Simulation summary

Q: What does r2SCAN+rVV10 give for a top Ti atom (originally bonded to 4 O and 2 F) carrying 2 CH3 (the surface has 2 F fewer) on anatase TiO₂(101) fluorinated to 10.3 F per nm² (1.16 nm² cell) (remark: a state may be metastable)?
A: The atomic charge of Ti from Bader analysis is 2.21 e, the total net charge on the ligands (Bader) is -0.78 e, the outward displacement of the Ti atom is -0.03 angstrom, the length of the shortest bond between Ti and a surface atom is 1.92 angstrom and the number of surface atoms still bonded to the Ti atom is 4.

Task: estimate the r2SCAN meta-GGA result for a Ti substitutional on Zr (TiZr) in orthorhombic ordered Hf₀.₅Zr₀.₅O₂ in Cmmm, orthorhombic.
Answer: net atomic charge of Ti from Bader analysis, defect charge state +2 2.35 e, net atomic charge of Ti from Bader analysis, defect charge state 0 2.40 e, net atomic charge of Ti from Bader analysis, defect charge state -1 2.07 e and net atomic charge of Ti from Bader analysis, defect charge state -2 1.75 e